First-principles data

| Crystal | Symmetry | System | Functional | Result |
|---|---|---|---|---|
| RhCuAl4 | I422 | - | PET-MAD-S 1.6 (machine-learned potential) | volume 15.1 Å³/atom |
| (10-10)-oriented RhPt surface | R-3m, rhombohedral | 3.9 Å thick film | r2SCAN | surface energy 2.22 J/m2 |